When Mo on the Si site at the (011) twin boundary in C54 TiSi2 (areal solute density 1/1.13 nm⁻², indices referred to a cell with a < b < c) is calculated with DFT-r2SCAN (remark: not checked against measurements), the segregation energy at the most stable site, relative to a substitutional site in bulk TiSi2 (negative = favorable segregation) is -0.36 eV.
We ran DFT-r2SCAN on S substituting for Ti at the coincidence interface of C54 TiSi2(001) with Si-terminated 3C-SiC(111) (solute density one per 0.59 nm², 3:7 coincidence cell, 10.7° rotation, SiC strained by 1.6% and 1%, cell setting with a shortest and c longest) (remark: not checked against measurements; an idealized interface, with no sites tried inside the SiC; the solute relaxes over 1 Å off that site) and found that its segregation energy at the most stable site, relative to a substitutional site in bulk TiSi2 (negative = favorable segregation) is -2.78 eV.